DFT results

Au2O(TeO3)2 [Pba2] was studied in r2SCAN+rVV10, where its Au 5d electron count per atom (filled states) equals 8.8, its occupied Au 5d band center relative to the valence band maximum equals -3.78 eV, its Te 5s electron count per atom (filled states) equals 1.4, its occupied Te 5s band center relative to the valence band maximum equals -8.66 eV, its Te 5p electron count per atom (filled states) equals 1.9 and its occupied Te 5p band center relative to the valence band maximum equals -4.68 eV.
Within r2SCAN, Co3Ge (cobalt germanide) [Pm-3m] is found to have a local magnetic moment on Co of 1.68 μ_B.
SmRu2P2 (samarium ruthenium phosphide) [I4/mmm] was studied in r2SCAN, where its density of states at the Fermi energy equals 0.41 per eV per atom.
Within r2SCAN + SOC, KAgCO3 [Ibca] is found to have a hole-band spin splitting of 0.00 meV, a valence-band spin-splitting coefficient α of 0.00 eV Å, a magnitude of the conduction-band spin splitting of 0.00 meV and a conduction-band spin-splitting coefficient α of 0.00 eV Å.